First-principles data

With r2SCAN+rVV10, we obtain for the etch step (*O)3Si(CF3) + HF(g) + H2O(g) → (*O)3SiF + CHF3(g) + H2O(g) (HF replacing CF3, with H2O as the proton's relay) on α-cristobalite SiO2(101) with 4.9 single silanols per nm² (1.63 nm² cell) a ΔZPE of reaction (isolated reactants to isolated products) of 0.13 eV.
With r2SCAN+rVV10, we obtain for the etch step H(g) → H (on the site's neighbour Si), with the surface's Si-Si parted (the first reaction of H• near the Si-Si chain bond of (*Si)(*SiH)2SiH) on H-terminated Si(110) (one H per surface Si atom) (1.25 nm² surface cell) a zero-point energy difference, product minus isolated reactants of 0.19 eV.